[vdW-DF-cx] orthorhombic PdNi₂B [Cmcm], Cl substituting for B, on 1 of 6 sublattice sites: electronic DOS in a window of about ±0.4 eV centered on the Fermi energy = 0.835 states/eV per atom